According to PBEsol on rescaled r²SCAN geometries, a freestanding 1.48 nm thick membrane with (0001) surface orientation, made of VSi2 [P6222] (7-layer slab) (remark: not checked against measurements) has an excess energy with respect to bulk at 0 K of 0.252 eV/atom and an effective surface energy γ_eff at 0 K (excess energy per nominal area) of 2.39 J m-2.
At the r²SCAN+rVV10 level, zirconium-doped rocksalt ZnO, dopant site fraction 2.08%, compensating cation-vacancy site fraction 2.08% (no applied stress, one SQS realization with cell contents Zn46ZrO48) (remark: this method missed its lab check) shows a ΔE relative to wurtzite of 112.4 meV per formula unit.